We ran r²SCAN+D3(BJ) on a 2D sheet of SbP (antimony phosphide) (P1̄) (1 layer) and found that its DOS near E_F (about ±0.2 eV) is 0.115 states/eV per atom. When Zr₄InC₂S (P6̄m2) is calculated with DFT (PBEsol), the DOS near E_F (about ±0.2 eV) is 0.256 states/eV per atom, the VRH shear modulus G is 102.7 GPa, the Hill-averaged Young's modulus is 250.0 GPa, the single-crystal elastic constant C11 is 285.8 GPa, the single-crystal elastic constant C12 is 70.60 GPa and the single-crystal elastic constant C13 is 86.95 GPa. When a (112̄0)-oriented Ti₄InC₂P surface (P6̄m2) (6.2 Å film) is calculated with r²SCAN+SOC, the DOS near E_F (about ±0.2 eV) is 0.612 states/eV per atom. We ran PBEsol+SOC on the (0001) surface of Au2Cu3 (R-3m) (10.7 Å film) and found that its DOS near E_F (about ±0.2 eV) is 0.286 states/eV per atom. We ran r²SCAN+rVV10 on the (100) surface of CoPt2Ni (I4/mmm) (5.7 Å film) and found that its DOS near E_F (about ±0.2 eV) is 0.745 states/eV per atom, its electron spin polarization in an energy window around E_F is -58.46 % and its highest spin moment of any atom is 2.300 Bohr magnetons. We ran DFT (r2SCAN) on the (100) surface of IrCo2Pt (P4/nmm) (3.7 Å film) and found that its DOS near E_F (about ±0.2 eV) is 0.820 states/eV per atom, its electron spin polarization in an energy window around E_F is -36.02 % and its highest spin moment of any atom is 2.179 Bohr magnetons. When the (110) surface of AgCuSn (F-43m) (8.6 Å film) is calculated with DFT (r2SCAN) (remark: doubtful), the DOS near E_F (about ±0.2 eV) is 0.298 states/eV per atom. When a (010)-oriented Pd₈AuIn₂ surface (Immm) (10.6 Å film) is calculated with BLYP, the DOS near E_F (about ±0.2 eV) is 0.686 states/eV per atom. When a sheet of PdTaF6 (C2/m) (1 layer) is calculated with HSE06+D3(BJ), the DOS near E_F (about ±0.2 eV) is 0.576 states/eV per atom. We ran hybrid DFT (HSE06) on a (100)-oriented FeCoGa surface (I4mm) (7.1 Å film) and found that its DOS near E_F (about ±0.2 eV) is 0.316 states/eV per atom, its electron spin polarization in an energy window around E_F is -20.02 % and its highest spin moment of any atom is 3.295 Bohr magnetons. When a (110)-oriented Ta₈Rh surface (I4/mmm) (13.6 Å film) is calculated with r²SCAN+SOC, the DOS near E_F (about ±0.2 eV) is 0.921 states/eV per atom. We ran DFT (r2SCAN) on a (001)-oriented UB₂C surface (Pmma) (8.1 Å film) and found that its DOS near E_F (about ±0.2 eV) is 0.958 states/eV per atom. We ran DFT (r2SCAN) on ZnAl₃ (P4/mmm) and found that its DOS near E_F (about ±0.2 eV) is 0.371 states/eV per atom. We ran r²SCAN+SOC on a (110)-oriented half-Heusler CaAuBi surface (14.5 Å film) and found that its DOS near E_F (about ±0.2 eV) is 0.191 states/eV per atom. We ran DFT (PBEsol) on a (100)-oriented Sc₂Co₂Zn surface (Immm) (9.8 Å film) and found that its DOS near E_F (about ±0.2 eV) is 0.742 states/eV per atom. When a (112̄0)-oriented ordered Zr₂CTe₀.₅Se₀.₅ surface (P6̄m2) (6.9 Å film) is calculated with HSEsol, the DOS near E_F (about ±0.2 eV) is 0.404 states/eV per atom.